At the r2SCAN level, alpha-strontium cyanamide (at 300 K) shows a lattice thermal conductivity within one 100 nm grain (a) of 3.9 W/(m K), a lattice thermal conductivity within one 100 nm grain (b) of 7.1 W/(m K) and a lattice thermal conductivity within one 100 nm grain (c) of 3.1 W/(m K).

At the r2SCAN level, cadmium(II) sulfate (Cmcm) (at 300 K) shows a lattice thermal conductivity within one 100 nm grain (a) of 3.2 W/(m K), a lattice thermal conductivity within one 100 nm grain (b) of 1.4 W/(m K) and a lattice thermal conductivity within one 100 nm grain (c) of 2.1 W/(m K).

At the r²SCAN+U level, FeMgP4O12 (C2/c) (at 600 K) shows a lattice thermal conductivity within one 100 nm grain (a) of 1.4 W/(m K) and a lattice thermal conductivity within one 100 nm grain (b) of 1.7 W/(m K).

According to r2SCAN, calcite (calcium carbonate) (at 300 K) has a lattice thermal conductivity within one 100 nm grain (a) of 3.2 W/(m K), a lattice thermal conductivity within one 100 nm grain (b) of 3.2 W/(m K) and a lattice thermal conductivity within one 100 nm grain (c) of 3.5 W/(m K).

At the r2SCAN level, CsZr2As3O12 (R-3c) (at 300 K) shows a lattice thermal conductivity within one 100 nm grain (c) of 1.6 W/(m K).

According to r2SCAN, BaNaP3O9 (P2_12_12_1) (at 600 K) has a lattice thermal conductivity within one 100 nm grain (a) of 0.54 W/(m K) and a lattice thermal conductivity within one 100 nm grain (c) of 0.67 W/(m K).

According to r2SCAN, zabuyelite (lithium carbonate) (C2/c) (at 300 K) has a lattice thermal conductivity within one 100 nm grain (a) of 8.8 W/(m K), a lattice thermal conductivity within one 100 nm grain (b) of 7.8 W/(m K) and a lattice thermal conductivity within one 100 nm grain (c) of 5.5 W/(m K).

According to r2SCAN, Na2Zn(PO4)(OH) (P21/c) (at 300 K) has a lattice thermal conductivity within one 100 nm grain (a) of 1.5 W/(m K) and a lattice thermal conductivity within one 100 nm grain (b) of 1.5 W/(m K).